Relaxed structures from a DFT study of a recoiling C atom in SiC (P63mc); 4H polytype, on one of the polytype's inequivalent sites, bonded to 4 Si, 192-atom cell at 0 K, 68° from pointing at a bonded neighbour, on a line that passes 0.2 Å from the Si atom 3.1 Å ahead

They can include metastable forms, forms that only their symmetry keeps from distorting, and reference structures, such as a clean host or a free molecule. Many lattices were held, and may come from another functional. Learned potentials proposed many of the starting structures, and made any amorphous part.

A supercell after a recoil (96 C and 96 Si atoms), relaxed in r2SCAN:
192
Lattice="-9.2314 0 10.075 9.2314 0 10.075 9.2314 10.6595 0" pbc="T T T"
C -0.53 0.405 1.819
C 1.673 2.728 2.015
C 7.708 8.053 2.046
C 3.1 5.323 2.059
C 6.161 5.342 2.05
Si 4.631 4.436 2.698
Si 1.542 4.462 2.673
Si 6.176 7.12 2.686
Si 7.567 9.829 2.68
Si 0.685 1.396 2.816
Si 3.126 1.837 2.782
C 0.065 1.765 4.55
C 10.804 9.827 4.535
C 3.087 1.883 4.629
C 4.627 4.448 4.593
C 1.528 4.48 4.561
C 7.704 4.478 4.573
C 3.092 7.095 4.609
C 6.155 7.111 4.568
C 9.255 7.168 4.573
C 4.582 9.769 4.573
C 7.657 9.8 4.557
Si -1.538 2.651 5.136
Si 1.536 2.737 5.223
Si 4.636 2.68 5.241
Si -0.016 5.345 5.188
Si 3.082 5.328 5.215
Si 6.159 5.34 5.203
Si 9.246 5.38 5.177
Si 4.617 7.995 5.203
Si 7.68 8.012 5.163
Si 10.805 8.067 5.188
Si 6.112 10.654 5.231
Si 9.226 10.653 5.157
Si 2.929 0.13 5.334
C -0.065 0.015 7.03
C -1.544 2.668 7.047
C 7.649 7.99 7.034
C -6.186 0.002 7.067
C -3.117 0.001 7.113
C 4.576 2.57 7.119
C 1.504 2.738 7.078
C 7.695 2.689 7.058
C -0.012 5.343 7.073
C 3.079 5.318 7.094
C 6.138 5.305 7.092
C 9.253 5.391 7.067
C 1.53 7.988 7.056
C 4.608 7.99 7.078
C 10.823 8.115 7.122
C 15.391 10.634 7.064
Si 1.506 0.927 7.519
Si 7.672 0.887 7.626
Si 9.167 8.908 7.608
Si -4.666 0.881 7.741
Si -1.58 0.912 7.727
Si -3.083 3.549 7.706
Si 3.071 3.542 7.729
Si 6.136 3.51 7.727
Si -0.033 3.577 7.712
Si 9.249 3.599 7.669
Si -1.538 6.222 7.712
Si 1.532 6.217 7.708
Si 4.608 6.217 7.721
Si 7.684 6.221 7.697
Si 10.806 6.28 7.719
Si 3.062 8.875 7.683
Si 6.122 8.887 7.717
Si 4.597 0.712 7.78
Si 12.491 8.942 7.806
C 7.62 0.85 9.448
C 8.812 9.069 9.423
C -7.765 0.92 9.544
C 1.552 0.905 9.473
C 9.268 3.607 9.547
C 3.047 8.852 9.547
C 4.586 0.877 9.642
C -1.614 0.974 9.625
C 6.182 3.522 9.629
C -3.102 3.567 9.607
C -0.017 3.573 9.604
C 3.087 3.563 9.616
C -1.537 6.228 9.61
C 1.533 6.223 9.601
C 4.613 6.218 9.618
C 7.684 6.216 9.595
C 10.82 6.162 9.61
C 13.867 6.206 9.62
C 0.011 8.889 9.592
C 6.066 8.892 9.609
C 15.437 8.886 9.611
C -4.703 0.86 9.656
C 12.48 8.852 9.664
Si 9.161 0.025 10.104
Si 7.804 2.61 10.066
C 10 9.048 10.133
Si -3.136 0.014 10.249
Si 6.124 0.007 10.219
Si -0.037 0.074 10.214
Si -4.629 2.64 10.237
Si -1.568 2.71 10.239
Si 1.534 2.672 10.183
Si 4.615 2.654 10.244
Si 10.769 2.673 10.214
Si -3.069 5.328 10.235
Si 0.002 5.348 10.235
Si 3.07 5.34 10.234
Si 6.149 5.312 10.232
Si 9.234 5.347 10.216
Si 12.35 5.277 10.241
Si -1.508 8.009 10.232
Si 1.539 8.004 10.224
Si 4.563 8.007 10.24
Si 7.557 7.973 10.209
Si 2.916 10.592 10.239
Si 12.262 10.64 10.228
Si 13.958 7.97 10.265
Si 11.142 7.79 10.385
C 8.327 1.816 11.663
C -0.076 0.04 12.125
C 3.003 0 12.111
C 6.026 0.014 12.122
C -4.58 2.644 12.13
C -1.547 2.708 12.129
C 1.501 2.676 12.088
C 4.541 2.678 12.132
C 6.125 5.347 12.118
C 9.218 5.313 12.099
C 0.01 5.402 12.124
C 3.064 5.355 12.122
C 4.61 8.01 12.143
C 7.691 8.001 12.092
C 13.864 7.983 12.147
C 1.601 8.111 12.098
C -3.159 0.011 12.15
C 10.82 7.925 12.23
C 7.455 2.672 12.32
Si 2.191 10.049 12.557
Si -0.031 1.804 12.746
Si 3.011 1.782 12.742
Si 1.526 4.468 12.734
Si 7.656 4.471 12.736
Si 9.223 7.09 12.743
Si 7.643 9.785 12.742
Si 10.709 9.766 12.713
Si 13.77 9.763 12.749
Si -3.062 1.789 12.77
Si -1.524 4.486 12.757
Si 4.585 4.455 12.759
Si 3.069 7.139 12.757
Si 6.143 7.121 12.751
Si 12.358 7.071 12.818
Si 0.053 7.225 12.752
Si 5.976 1.74 12.86
Si 4.544 9.774 12.899
C -0.009 1.795 14.637
C 3.051 1.783 14.638
C 7.684 4.446 14.629
C 1.537 4.464 14.632
C 6.144 7.12 14.644
C 9.212 7.111 14.631
C 7.664 9.775 14.633
C 10.744 9.77 14.618
C -3.076 1.79 14.662
C 6.099 1.757 14.715
C 4.605 4.444 14.655
C 3.081 7.128 14.658
C 4.565 9.814 14.805
Si -0.015 0.003 15.236
Si 10.759 7.995 15.249
Si -3.093 0.008 15.287
Si 3.043 0.002 15.257
Si -1.535 2.693 15.255
Si 1.526 2.686 15.252
Si 4.579 2.668 15.301
Si 3.073 5.349 15.27
Si 6.144 5.333 15.269
Si 4.614 8.007 15.309
Si 7.684 8.002 15.262
C -0.011 -0.001 17.114
C 1.535 2.69 17.13
C 7.709 7.989 17.148
C 4.593 2.667 17.18
C 3.08 5.349 17.159
C 6.162 5.32 17.156
C 4.671 7.951 17.177
Si 1.509 0.909 17.744
Si 3.069 3.567 17.79
Si 4.634 6.199 17.8
Si 6.193 8.867 17.788
Si 9.238 8.883 17.764
C 3.088 3.533 19.678

A supercell after a recoil (96 C and 96 Si atoms), relaxed in r2SCAN:
192
Lattice="-9.2314 0 10.075 9.2314 0 10.075 9.2314 10.6595 0" pbc="T T T"
Si 9.239 10.639 0.137
C 1.491 2.74 2.003
C 3.07 5.334 2.041
C 6.152 5.325 2.024
C 7.667 7.981 2
C 9.288 10.545 2.05
Si 0.017 1.755 2.633
C 10.518 9.634 2.62
Si 7.67 9.749 2.626
Si 3.028 1.986 2.705
Si 1.507 4.489 2.664
Si 4.617 4.462 2.664
Si 6.145 7.094 2.655
C 10.683 9.724 4.263
C 0.001 1.803 4.502
C 6.132 7.086 4.532
C 9.195 7.085 4.48
C 7.666 9.761 4.505
Si 3.079 0.006 4.563
C 3.069 1.849 4.598
C 1.525 4.444 4.567
C 4.607 4.441 4.564
C 7.679 4.434 4.552
C 3.079 7.095 4.595
C 4.608 9.769 4.568
Si -0.02 0.025 5.038
Si 10.792 7.947 4.966
Si 7.658 7.972 5.103
Si -1.542 2.668 5.165
Si 1.508 2.672 5.217
Si 4.624 2.682 5.214
Si -0.015 5.33 5.194
Si 3.066 5.325 5.198
Si 6.147 5.325 5.181
Si 9.216 5.331 5.16
Si 4.613 7.986 5.18
Si 6.15 10.656 5.16
C 10.768 7.884 6.744
C 0.012 0.027 6.881
C 7.631 7.97 6.985
C 6.168 10.656 7.046
C -6.163 0.004 7.069
C 6.09 0.001 7.098
C 1.544 2.599 7.091
C -1.537 2.663 7.056
C 4.601 2.677 7.087
C 7.673 2.661 7.082
C -0.008 5.313 7.078
C 3.058 5.322 7.082
C 6.144 5.327 7.068
C 9.204 5.323 7.051
C 1.512 7.99 7.061
C 4.613 7.988 7.059
Si 9.235 8.837 7.22
Si 10.747 6.226 7.635
Si 1.585 0.734 7.742
Si -4.596 0.901 7.657
Si -1.507 0.878 7.657
Si 4.557 0.917 7.737
Si 7.664 0.888 7.72
Si 0.004 3.522 7.705
Si 3.052 3.544 7.71
Si -3.08 3.56 7.693
Si 6.148 3.557 7.716
Si 9.216 3.56 7.695
Si -1.557 6.214 7.699
Si 1.521 6.219 7.703
Si 4.606 6.21 7.694
Si 7.684 6.226 7.687
Si 3.063 8.859 7.655
Si 6.152 8.883 7.678
Si 11.795 8.861 8.004
C 9.997 8.881 8.761
C -7.725 0.912 9.535
C -4.582 0.905 9.546
C 3.078 8.849 9.532
C -1.513 0.883 9.576
C 1.544 0.886 9.64
C 4.602 0.897 9.618
C 7.692 0.883 9.614
C -3.076 3.548 9.59
C -0.001 3.547 9.594
C 3.069 3.557 9.599
C 6.153 3.558 9.603
C 9.221 3.57 9.586
C -1.545 6.212 9.588
C 1.529 6.229 9.603
C 4.616 6.211 9.585
C 7.698 6.25 9.586
C 10.773 6.234 9.579
C 13.847 6.217 9.609
C -0.007 8.882 9.572
C 6.164 8.885 9.577
C 15.391 8.883 9.604
C 12.387 8.878 9.778
Si -6.149 0.005 9.962
C 9.265 8.942 10.009
Si -4.619 2.672 10.201
Si -1.538 2.661 10.212
Si 1.538 2.669 10.229
Si 4.606 2.679 10.227
Si 7.693 2.667 10.215
Si 10.763 2.689 10.19
Si -3.082 5.326 10.21
Si -0.009 5.324 10.205
Si 3.069 5.335 10.206
Si 6.163 5.341 10.216
Si 12.301 5.343 10.217
Si 9.236 5.358 10.208
Si -1.544 7.991 10.196
Si 1.522 8.017 10.208
Si 4.63 7.989 10.185
Si 6.17 10.657 10.195
Si 15.376 10.653 10.218
Si 0.005 0.069 10.346
Si 7.689 8.015 10.278
Si 10.818 7.994 10.324
Si 13.886 7.985 10.267
Si 12.316 10.656 10.287
C -3.056 0.004 12.1
C 6.142 0.002 12.099
C 7.7 2.639 12.094
C -4.61 2.683 12.1
C -1.548 2.66 12.109
C 1.533 2.677 12.12
C 4.605 2.674 12.111
C -0.01 5.32 12.084
C 3.057 5.349 12.082
C 6.166 5.307 12.105
C 9.212 5.358 12.104
C 4.659 7.926 12.07
C 13.856 7.983 12.148
C 1.465 8.101 12.121
Si 2.822 10.514 12.141
C 0.006 0.049 12.206
C 3.077 0.012 12.157
C 7.674 7.997 12.159
C 10.802 7.968 12.217
Si -3.085 1.776 12.748
Si 6.148 1.776 12.729
Si -1.548 4.438 12.73
Si 7.699 4.428 12.735
Si 1.531 4.454 12.728
Si 4.607 4.455 12.731
Si -0.039 7.095 12.689
Si 3.076 7.133 12.691
Si -0.003 1.808 12.784
Si 3.069 1.788 12.755
Si 6.166 7.065 12.766
Si 9.227 7.118 12.768
Si 12.324 7.098 12.788
Si 4.773 9.631 12.785
Si 7.708 9.78 12.77
Si 10.775 9.767 12.779
Si 13.844 9.766 12.752
C 3.115 7.088 14.542
C -3.092 1.774 14.647
C 3.069 1.787 14.643
C 6.151 1.777 14.622
C 4.609 4.444 14.621
C 7.682 4.444 14.632
C 1.531 4.455 14.62
C -0.009 1.798 14.664
C 6.126 7.108 14.659
C 9.207 7.106 14.657
C 4.665 9.736 14.678
C 7.676 9.777 14.659
C 10.761 9.776 14.663
Si 4.612 2.673 15.244
Si 3.075 5.337 15.236
Si -3.077 0.007 15.299
Si -0.012 0.008 15.262
Si 3.07 0.005 15.258
Si -1.549 2.669 15.271
Si 1.533 2.685 15.258
Si 6.139 5.332 15.266
Si 4.573 7.979 15.334
Si 7.667 7.991 15.279
Si 10.755 7.988 15.258
C -0.034 0.001 17.139
C 1.528 2.682 17.134
C 4.615 2.674 17.127
C 3.066 5.33 17.128
C 6.129 5.34 17.151
C 4.502 8.043 17.198
C 7.653 7.999 17.16
Si 1.504 0.905 17.733
Si 3.075 3.564 17.76
Si 4.575 6.262 17.785
Si 6.068 8.869 17.79
Si 9.203 8.881 17.763
C 3.078 3.56 19.658
